Calculated properties

## tetragonal Ga1 Sr1 Y1 [#139]
DFT (LDA) results
density of states within about 0.2 eV of the Fermi level: 0.431 states/eV per atom

## tetragonal Si1 Ti1 [#123], lattice fixed to that of TiAl
DFT-r2SCAN results
density of states within about 0.2 eV of the Fermi level: 0.538 states/eV per atom

## hexagonal Hf1 Mo1 P1 [#189], lattice fixed to that of HfTiP
DFT-HSE06 results
density of states within about 0.2 eV of the Fermi level: 0.309 states/eV per atom

## orthorhombic As2 Au1 Ba1 [#63]
MVS results
density of states within about 0.2 eV of the Fermi level: 0.305 states/eV per atom

## monoclinic Al2 Cu1 Ni1 [#8]
DFT-r2SCAN results
density of states within about 0.2 eV of the Fermi level: 0.223 states/eV per atom
mean Fermi velocity: 8.611 10⁵ m/s
Drude plasma energy (mean over directions): 6.224 eV
resistivity times mean free path, ρλ (mean over directions): 12.11 10⁻¹⁶ Ω m²

## tetragonal Ag2 La1 Si2 [#139]
SOGGA11 results
density of states within about 0.2 eV of the Fermi level: 0.269 states/eV per atom

## Sc2TiS4 [Cmmm], on the lattice of Sc2HfS4
DFT-r2SCAN results
density of states within about 0.2 eV of the Fermi level: 0.414 states/eV per atom
spin polarisation near the Fermi level: 47.00 %
largest spin moment on one atom: 0.900 μB

## MgLaIrGe2 [I-4m2]
DFT-HSE06 results
density of states within about 0.2 eV of the Fermi level: 0.306 states/eV per atom
shear modulus (Hill average): 63.45 GPa
Young's modulus (Hill average): 159.5 GPa
elastic constant C11: 170.4 GPa
elastic constant C12: 75.85 GPa
elastic constant C13: 74.39 GPa

## LiRh2Al [Fm-3m]
PBEsol+SOC results
density of states within about 0.2 eV of the Fermi level: 0.729 states/eV per atom
mean Fermi velocity: 5.254 10⁵ m/s

## Ta3ZrW2 [P4/mmm], +1% uniaxial strain along [001]
DFT-HSE06 results
density of states within about 0.2 eV of the Fermi level: 0.785 states/eV per atom
energy relative to the unstrained cell: 1.029 meV/atom
uniaxial stress, positive in tension: 1.740 GPa

## tetragonal Cu1 Hf1 Mo1 [#129]
MS-PBEl results
density of states within about 0.2 eV of the Fermi level: 0.438 states/eV per atom

## BaLuPd2Ga2 [P-3m1]
DFT-HSE06 results
density of states within about 0.2 eV of the Fermi level: 0.576 states/eV per atom